{"formula": "SSiY2", "sg": "R-3m, No. 166", "xc": "DFT (r2SCAN)", "average DOS within approximately ±0.2 eV of the Fermi level [states/eV per atom]": 0.232, "⟨vF⟩ [10⁵ m/s]": 4.727}
{"formula": "CaLaMg4", "sg": "Immm", "xc": "vdW-DF2", "average DOS within approximately ±0.2 eV of the Fermi level [states/eV per atom]": 1.027}
{"formula": "MoPV", "sg": "P-62m, No. 189", "xc": "DFT (LDA)", "average DOS within approximately ±0.2 eV of the Fermi level [states/eV per atom]": 0.802}
{"formula": "CaZn3In", "sg": "I4mm", "xc": "DFT-PBEsol", "average DOS within approximately ±0.2 eV of the Fermi level [states/eV per atom]": 0.428}
{"formula": "ordered PbGe0.5Sn0.5", "sg": "Pmm2, No. 25", "case": "pressurized to 4.5 GPa", "xc": "DFT (r2SCAN)", "average DOS within approximately ±0.2 eV of the Fermi level [states/eV per atom]": 0.178}
{"formula": "CsCo2P2", "sg": "I4/mmm", "case": "+1.6% uniaxial strain along [001]", "xc": "hybrid DFT (HSE06)", "average DOS within approximately ±0.2 eV of the Fermi level [states/eV per atom]": 0.189, "strain energy Es [meV per atom]": 1.220, "uniaxial stress σ (positive in tension) [GPa]": 1.256}
{"formula": "Ag2CuPd", "sg": "I4/mmm, No. 139", "xc": "DFT-PBEsol", "average DOS within approximately ±0.2 eV of the Fermi level [states/eV per atom]": 0.303, "shear modulus (VRH average) [GPa]": 39.87, "VRH-averaged elastic modulus E [GPa]": 109.8, "stiffness matrix element C11 [GPa]": 171.2, "stiffness matrix element C12 [GPa]": 137.2, "stiffness matrix element C13 [GPa]": 133.4}
{"formula": "NbPd2", "sg": "Cmcm, No. 63", "xc": "DFT (r2SCAN)", "average DOS within approximately ±0.2 eV of the Fermi level [states/eV per atom]": 0.831, "ħω_p (directional average) [eV]": 3.991, "direction-averaged ρλ [10⁻¹⁶ Ω m²]": 11.66}
{"formula": "ordered Ta0.5Nb0.5W", "sg": "Imm2, No. 44", "xc": "MS2", "average DOS within approximately ±0.2 eV of the Fermi level [states/eV per atom]": 0.636, "⟨vF⟩ [10⁵ m/s]": 6.132}
{"formula": "Sn2Se3", "sg": "R-3m", "case": "on the lattice of Sn2Te3", "xc": "hybrid DFT (HSE06)", "remark": "doubtful", "average DOS within approximately ±0.2 eV of the Fermi level [states/eV per atom]": 0.300}
{"formula": "Ag6AlCd", "sg": "P-6m2, No. 187", "xc": "MS0", "average DOS within approximately ±0.2 eV of the Fermi level [states/eV per atom]": 0.320}
{"formula": "Hf3Si2", "sg": "P4/mbm, No. 127", "case": "+1% (001) biaxial strain", "xc": "WC", "average DOS within approximately ±0.2 eV of the Fermi level [states/eV per atom]": 0.727}